Calculated properties

formula; symmetry; system; functional; remark; total magnetic moment per atom [μB/atom]
eskolaite (chromic oxide); -; -; SCAN; -; 0.00
Hf₂TiVO₈; No. 35; -; SCAN; -; 0.08
CoNi₂Al₃; No. 123; +2% biaxial strain in the (001) plane; DFT-PBEsol; -; 0.07
CoCu; No. 194; -; BLYP; -; 0.78
manganese(II) selenide; No. 166; -2% biaxial strain in the (0001) plane; PBEsol+U; -; 0.00
Rb₃PdCoO₄; No. 63; -; DFT-r2SCAN; -; 0.00
Ti₂CoCu; No. 123; +4.5% shear strain between [100] and [001]; BLYP; doubtful; 0.03
La₂FeAlO₆; No. 148; -0.75% biaxial strain in the (0001) plane; DFT-PBE; not the ground state; 0.50
LuFe6Ge3Si3; P-6m2; spins alternating (0001) planes; DFT-r2SCAN; -; 0.00
CuV2S4; Fd-3m; at 4.5 GPa; DFT (LDA); -; 0.00
Li8VO6; R-3; -; PW91; -; 0.07
MnFe₂CoNi₈; No. 25; +2.4% uniaxial strain along [010], other dimensions held; RPBE; -; 1.33